When SnIn7O12 (R-3) is calculated with r²SCAN, the minimum over directions of the r2SCAN phonon-limited resistivity ρ at 300 K is 12.74 μΩ cm.
We ran r²SCAN on Be5Ni4Si2 (P-3m1) and found that its minimum over directions of the r2SCAN phonon-limited resistivity ρ at 300 K is 7.58 μΩ cm, its resistivity anisotropy ρ_max/ρ_min (r2SCAN) is 1.64, its r2SCAN electron-phonon resistivity at 77 K in the Ziman approximation is 0.76 μΩ cm, its temperature coefficient of resistivity (TCR) due to electron-phonon scattering at 300 K, calculated with r2SCAN is 0.436 % per K, its electron transport lifetime τtr at 300 K (Drude model, r2SCAN) is 18.8 fs and its intraband plasma energy at the r2SCAN level is 5.47 eV.
When NiSmB4 (I4/mmm) is calculated with r²SCAN, the minimum over directions of the r2SCAN phonon-limited resistivity ρ at 300 K is 31.82 μΩ cm, the resistivity anisotropy ρ_max/ρ_min (r2SCAN) is 1.11, the r2SCAN electron-phonon resistivity at 77 K in the Ziman approximation is 2.53 μΩ cm, the temperature coefficient of the phonon-limited resistivity at 300 K is 0.494 % per K, the electron transport lifetime τtr at 300 K (Drude model, r2SCAN) is 18.3 fs and the intraband plasma energy at the r2SCAN level is 2.80 eV.
When RhNi6Li2H9 (P-31m) is calculated with r²SCAN, the minimum over directions of the r2SCAN phonon-limited resistivity ρ at 300 K is 15.31 μΩ cm, the resistivity anisotropy ρ_max/ρ_min (r2SCAN) is 1.74, the r2SCAN electron-phonon resistivity at 77 K in the Ziman approximation is 1.60 μΩ cm, the temperature coefficient of the phonon-limited resistivity at 300 K is 0.545 % per K, the electron transport lifetime τtr at 300 K (Drude model, r2SCAN) is 18.9 fs and the intraband plasma energy at the r2SCAN level is 3.81 eV.